Simulation summary

| crystal | case | method | ΔE_H* (functional used in this run) [eV] |
|---|---|---|---|
| moncheite (platinum ditelluride) | (0001)-oriented surface | r2SCAN+rVV10 | 0.54 |